formula, symmetry, method, mean Te 3d5/2 core-level shift due to screening [eV]
Cu₃HfTe₄, P4̄3m, DFT-r2SCAN, 0.48